{"formula": "hafnium triselenide (HfSe3)", "sg": "P2_1/m", "xc": "HSE06+D3", "total magnetic moment per atom [μB per atom]": 0.00}
{"formula": "VOBr", "sg": "R-3m", "case": "transition: Curie", "xc": "r2SCAN+rVV10 fit to orders", "Curie-Weiss temperature from energy mapping [K]": 46, "magnon band width W_mag (fit to spin configurations) [meV]": 20}
{"formula": "Be3 O14 P2 Pb3 Te1", "sg": "P321", "xc": "DD-r2SCANH with spin-orbit coupling", "difference between the lowest direct and fundamental band gaps (E_dir − Eg) in DD-r2SCANH [eV]": 0.28}
{"formula": "Au1 S2 Tl1", "sg": "P4/mbm", "xc": "r²SCAN", "ε_elec from r2SCAN": 9.46}
{"formula": "KNaSe", "sg": "Pnma", "xc": "HSE06", "calculated Eg [eV]": 2.99}
{"formula": "K2 Pt1 Zn1", "sg": "P-3m1", "xc": "r2SCAN+rVV10", "G [GPa]": 11, "elastic modulus [GPa]": 29}
{"formula": "Mo1 O8 Ta2", "sg": "Cm", "xc": "HSE06", "calculated minimum direct energy gap [eV]": 2.85}
{"formula": "CuPt-type InAlP2", "xc": "r2SCAN+rVV10", "V/N [Å3/atom]": 22.9}